Simulation summary

crystal & symmetry & case & method & remark & result \\
\hline
IrPtS2Te2 & Cm & -0.75% biaxial strain in the (001) plane & PBE+D3(BJ) & - & longest Te–neighbour distance in the first coordination sphere 2.637 angstrom; out-of-plane strain normal to (001) 0.708 % \\
Ge$_2$SSe$_3$ & C2, no. 5 & under biaxial strain of +2.4% in the (001) plane & r²SCAN & doubtful & hole effective mass (harmonic mean over directions) 1.295 m_e \\